Simulation summary

(0 1 0) Ge5Si surface in No. 44, 12.1 Å layer with hydrogen surface passivation; PW91 (remark: doubtful: it includes the strain energy of another functional's geometry); excess energy per unit surface area vs. the bulk and free H2 molecules 0.361 J/m^2